[RPBE] TiSi2 (space group Fddd), structure type C54, axis convention c > a > b, shear plane (011), shear direction [01-1], other σij = 0 (remark: not checked against measurements; in r2SCAN an instability sets in before the peak): engineering shear strain at the peak stress = 24.5 %
[r2SCAN] CoSi2 (space group Fm-3m), CaF2-type, under pure shear stress on (001) along [110] (remark: not checked against measurements; the structure may change to another form before the highest stress; in r2SCAN an instability sets in before the peak): engineering shear strain at the peak stress = 38.5 %
[r2SCAN] TaN (space group Fm-3m), under (111)[11-2] shear, all other stress components relaxed (remark: not checked against measurements; in r2SCAN the structure is unstable, or nearly so, even before it's strained; earlier instabilities weren't tested): engineering shear strain at the peak stress = 8.8 %
[PBEsol] LiTaO3 (space group R3c), LiNbO3 prototype, fully relaxed shear in the (0001)[1-100] slip system (remark: not checked against measurements): engineering shear strain at the peak stress = 14 %
[PBEsol] InP (space group F-43m), under (111)[-1-12] shear, all other stress components relaxed (remark: not checked against measurements; in r2SCAN an instability sets in before the peak): engineering shear strain at the peak stress = 31.5 %
[RPBE] TiN (space group Fm-3m), under (110)[001] shear, all other stress components relaxed (remark: not checked against measurements; in r2SCAN an instability sets in before the peak): engineering shear strain at the peak stress = 38.5 %
[RPBE] MoSi2 (space group I4/mmm), C11b, [100](013) shear, all other σij = 0 (remark: not checked against measurements): engineering shear strain at the peak stress = 19.7 %
[r2SCAN] Pt (space group Fm-3m), under (111)[-1-12] shear, all other stress components relaxed (remark: not checked against measurements; a lower, probably false magnetic state was set aside; sensitive to the electronic smearing; in r2SCAN an instability sets in before the peak): engineering shear strain at the peak stress = 14 %
[PBEsol] ZnO (space group P63mc), hexagonal wurtzite, shear plane (11-22), shear direction [11-2-3], cell otherwise free to deform (remark: not checked against measurements): engineering shear strain at the peak stress = 16.4 %
[RPBE] WSi2 (space group I4/mmm), C11b, [1-11](110) shear, all other σij = 0 (remark: not checked against measurements): engineering shear strain at the peak stress = 24.5 %
[RPBE] Ga2O3 (space group C2/m), β-Ga2O3 type, a > c > b, monoclinic angle 104°, pure shear stress on the (100) plane in the [010] direction (remark: not checked against measurements; the functionals may not fail in the same way; in r2SCAN an instability sets in before the peak; the crystal gives way abruptly): engineering shear strain at the peak stress = 9.2 %
[PBEsol] NiAl (space group Pm-3m), under (110)[001] shear, all other stress components relaxed (remark: not checked against measurements; in r2SCAN an instability sets in before the peak): engineering shear strain at the peak stress = 24.5 %